{"compound": "GaS", "space_group": "Pnnm", "observed": "GaS (hexagonal (lamellar), P63/mmc): density = 3.86 g/cm³", "method": "r2SCAN", "unit cell dimension a [Å]": 5.475, "cell parameter along the b axis [Å]": 9.136, "lattice parameter c [Å]": 3.653, "ρ_calc [g/cm³]": 3.700, "average nearest-neighbor distance ⟨dNN⟩ [Å]": 2.318, "closest atom–atom distance [Å]": 2.318}